Compound	Case	Method	Remark	Result
the gas-phase ion-pair formation e⁻ + CH3CF2 → CH3CF⁺ + F⁻ + e⁻	parent molecule: 1,1-difluoroethyl radical	PBE0-D3(BJ)//ωB97X-D3(BJ)	not checked against measurements	thermochemical threshold energy at 0 K 10.34 eV
antipolar orthorhombic (Pbca) Hf<sub>0.5</sub>Zr<sub>0.5</sub>O<sub>2</sub> doped with 6.25 cat.% Ce	in-plane lattice fixed to the polar phase's (111) plane at -2% biaxial strain, most stable orientation of this phase, one Hf<sub>15</sub>Zr<sub>15</sub>Ce<sub>2</sub>O<sub>64</sub> special quasirandom structure	LDA	not checked against measurements	shortest edge of the pseudocubic cell 4.972 Å; middle edge of the pseudocubic cell 5.005 Å; longest edge of the pseudocubic cell 5.168 Å
non-crystalline In–Ga–Zn oxide with [In]:[Ga]:[Zn] = 2:1:3	O atom (bonded to 1 In, 1 Ga and 1 Zn; 3.05 Å from the defect) at an O vacancy (charge 0; the missing O was bonded to 1 In, 2 Ga and 1 Zn; nearest metals Ga at 1.5 Å, In at 1.9 Å, Zn at 2.0 Å, Ga at 2.4 Å and In at 3.2 Å)	r2SCAN	such values missed their lab check; a learned potential made the glass; the sign means little, as η is near 1	quadrupole coupling C_Q of ¹⁷O -4.66 MHz; field-gradient asymmetry η 0.99
gas-phase reaction Hf(iBu)(OMe)3 → HfH(OMe)3 + Me2C=CH2	-	PBE0-D3(BJ)	-	magnitude of the transition state's imaginary frequency 392 cm-1; C-H distance in the transition state (breaking bond) 1.735 Å; Hf-C distance in the transition state (breaking bond) 2.459 Å; Hf-H distance in the transition state (forming bond) 1.900 Å
polar orthorhombic (Pca21) Hf<sub>0.5</sub>Zr<sub>0.5</sub>O<sub>2</sub> with La on 6.25% of the cation sites and compensating vacancies on 1.56% of the O sites	(001)-oriented film at +3% epitaxial strain, biaxial, one Hf<sub>15</sub>Zr<sub>15</sub>La<sub>2</sub>O<sub>63</sub> special quasirandom structure, uniform switching through the Pbcm phase, oxygen ions passing through the cation planes	PBEsol	the same calculation in r2SCAN+rVV10 missed its lab check; real films switch at far lower fields	intrinsic coercive field from the path's steepest slope (forward) 15.4 MV/cm; intrinsic coercive field from the path's steepest slope (backward) 15.2 MV/cm
5-layer stack of WS2 in AbA BcB CbC BcB CaC stacking	atomic planes listed from the bottom, A/B/C for anions and a/b/c for cations	LDA	not checked against measurements	mean electrostatic potential at layer 2's atoms minus layer 1's (from the bottom) -66.2 mV; mean electrostatic potential at layer 3's atoms minus layer 2's (from the bottom) -1.0 mV; mean electrostatic potential at layer 4's atoms minus layer 3's (from the bottom) 0.1 mV; mean electrostatic potential at layer 5's atoms minus layer 4's (from the bottom) -89.5 mV
bare Rh(111)	Cl atom (in AlCl2; bonded to Al) of reacted AlCl3 (split into AlCl2 (on Rh) and Cl (on Rh)), coverage 1.01 per nm²	PBEsol ΔSCF on r²SCAN+rVV10 geometries	not checked against measurements; other products may be lower	core-level Cl 2p3/2 binding-energy shift (relative to Cl bonded to Al in gaseous AlCl3, after adding the adsorbate-free surface's work function) -2.73 eV
SiH<sub>2</sub>Cl<sub>2</sub> adsorbed at the bare TiN(111) surface terminated by Ti atoms	coverage 1.08 per nm², reacted: split into SiH2 (on Ti) and 2 × Cl (on Ti), 2 Si-Cl bonds opened	vdW-DF2	the same calculation in r2SCAN+rVV10 missed its lab check; other products may be lower	reactive adsorption energy from the gas (negative if exothermic) -5.93 eV